[LDA] Ca2BiTaO6 (#87): volume = 13.6 Å3/atom
[LDA] Cu2HgO4 (#141) (remark: doubtful): formation enthalpy = -0.67 eV/atom
[PBE] InHgAsS3 (#9), +0.75% (001) biaxial strain: direction-averaged hole mass m_h (harmonic mean) = 0.571 m_0, strain energy per atom = 0.086 meV per atom, average in-plane stress (σ_xx + σ_yy)/2 (tensile > 0) = 0.108 GPa
[LDA] NaLiTa2Se6 (#146): volume = 21.8 Å3/atom
[MACE-MPA-0 (machine-learned potential)] ScZnInO4 (#160), +1.5% (11-20) biaxial strain: strain energy per atom = 3.584 meV per atom, average in-plane stress (σ_xx + σ_yy)/2 (tensile > 0) = 2.933 GPa
[r2SCAN] MoReS2Te2 (#44), -1.2% (001) biaxial strain: longest Re–X distance (X = first-shell neighbor) = 2.354 Å, lattice strain perpendicular to the (001) planes = 1.288 %
[PBEsol] VSnS3Se (#156): net spin moment = 0.17 μB per atom
[SCAN] ZnIn2GeO6 (#187): theoretical band-gap energy = 0.00 eV
[PET-OMat-S (machine-learned potential)] HfWTi2O8 (#21), +1% (001) biaxial strain: strain energy per atom = 1.400 meV per atom, average in-plane stress (σ_xx + σ_yy)/2 (tensile > 0) = 1.744 GPa
[PBE] SiSn (#164): formation enthalpy = 0.20 eV/atom
[r2SCAN] W3MoO12 (#8), -2.4% strain applied along the [100] axis (remark: doubtful): direction-averaged hole mass m_h (harmonic mean) = 1.609 m_0
[r2SCAN] 2H-AlP, +2% strain applied along the [1-100] axis: lowest optical phonon frequency at Γ (imaginary shown as negative) = 111.2 cm⁻¹, average ε_∞ = 7.391, orientationally averaged refractive index in the long-wavelength limit = 2.719 [measured: unstrained AlP (F-43m): electronic permittivity 7.56; unstrained AlP (zincblende, F-43m): refractive index 3 (at 500 nm)]